{"formula": "Tl2PbSb", "sg": "Pbcm", "case": "(100) surface", "xc": "r2SCAN+rVV10", "electron work function [eV]": 3.78}
{"formula": "Nd₃Cu₄Sn₄", "sg": "Immm", "xc": "r²SCAN", "compression modulus [GPa]": 84}
{"formula": "Mn₅Co₆Ga", "sg": "Immm", "xc": "r²SCAN", "maximum local magnetic moment [μ_B]": 2.97, "saturation magnetization [T]": 1.70, "absolute DOS spin polarization at EF [%]": 89, "energy of the lowest non-ferromagnetic order relative to the ferromagnetic state [meV per magnetic atom]": 32}
{"formula": "Ni₂(TeO₃)Cl₂", "sg": "P2₁/m", "xc": "r2SCAN+U+rVV10", "cell volume per atom [Å³/atom]": 16.1}
{"formula": "La₄O₄S₃", "sg": "Amm2", "xc": "G0W0 with spin-orbit coupling", "calculated bandgap [eV]": 3.94}
{"formula": "calcium-ferrite-type CaGa₂O₄(100) surface", "xc": "r2SCAN+rVV10", "ionization potential [eV]": 4.34}
{"formula": "Mg2CdZn2Se5", "sg": "Imm2", "case": "element: Zn", "xc": "r2SCAN, initial state alone", "site-averaged Zn 2p3/2 BE (initial-state approximation) [eV]": 1019.86, "initial-state ΔEB of Zn 2p3/2 (max − min over sites) [eV]": 0.00}
{"formula": "petedunnite (CaZnSi₂O₆)", "sg": "C2/c", "xc": "HSE06", "calculated minimum direct band gap [eV]": 6.36}
{"formula": "La₄Au", "sg": "I4/m", "xc": "r²SCAN", "cell volume per atom [Å³/atom]": 34.0}
{"formula": "Sr₂₄W₇AsO₄₈", "sg": "P1̄", "xc": "r2SCANh", "formation energy [eV per atom]": -2.90}
{"formula": "Er₂CuAl", "sg": "P4/mmm", "xc": "r²SCAN", "volumetric mass density [g cm⁻³]": 8.32, "decomposition energy ΔEd (compound minus competing phases) [meV per atom]": 31, "Fermi-level density of states [per eV per atom]": 0.61}
{"formula": "Rh₁₆Pt₇Cu", "sg": "Cm", "case": "single copper impurity atom", "xc": "r²SCAN", "remark": "with the Cu on Rh", "impurity solution enthalpy [eV]": -0.08, "dopant solution enthalpy ΔH_sol at the solid solubility limit [eV]": 0.36, "volume change per dopant atom [Å³]": -1.7, "vacancy–solute binding energy Eb [eV]": 0.00}
{"formula": "Rh₁₆TaW₇O₄₈(010) surface", "sg": "Fmmm", "xc": "r²SCAN", "surface formation energy [J/m2]": 1.31}
{"formula": "HgZrS₂", "sg": "P1̄", "xc": "vdW-DF3-opt2", "cell volume per atom [Å³/atom]": 25.0}
{"formula": "Sc₃₆In₁₈BN₁₈", "sg": "P3m1", "case": "non-spin-polarized", "xc": "r²SCAN", "calculated bandgap [eV]": 0.00}
{"formula": "NaSr₂O", "sg": "Cmme", "xc": "r²SCAN", "shear modulus G [GPa]": 7, "elastic modulus [GPa]": 17}
{"formula": "NaAgO", "sg": "I4/mmm", "xc": "HSE06", "calculated minimum direct band gap [eV]": 2.63}
{"formula": "TaV₂W₂Si₁₀", "sg": "C2", "xc": "r²SCAN", "shear modulus G [GPa]": 166, "elastic modulus [GPa]": 394}
{"formula": "AlSiTe₃", "sg": "P3̄1m", "case": "elements: metals", "xc": "r2SCAN+rVV10", "lowest antisite pair formation energy [eV]": 1.42}
{"formula": "GaSiSb", "sg": "P3̄m1", "xc": "r2SCAN+rVV10", "shear modulus G [GPa]": 41, "elastic modulus [GPa]": 102}
{"formula": "Cu₃ScO₆", "sg": "Cmmm", "xc": "r²SCAN", "cell volume per atom [Å³/atom]": 10.1}
{"formula": "Fe₆AlGe", "sg": "R3̄m", "xc": "r²SCAN", "volumetric mass density [g cm⁻³]": 7.52, "decomposition energy ΔEd (compound minus competing phases) [meV per atom]": 50, "cohesive energy Ec [eV per atom]": 4.51, "Fermi-level density of states [per eV per atom]": 0.93}
{"formula": "Sr₁₆Y₇ScTa₈O₄₈", "sg": "I4/m", "xc": "r²SCAN", "net magnetization [μ_B/atom]": 0.00}
{"formula": "Ca₂ScPt₇As₃", "sg": "I4̄m2", "xc": "r2SCAN+rVV10", "volumetric mass density [g cm⁻³]": 12.13, "decomposition energy ΔEd (compound minus competing phases) [meV per atom]": -15, "cohesive energy Ec [eV per atom]": 5.66, "Fermi-level density of states [per eV per atom]": 0.30}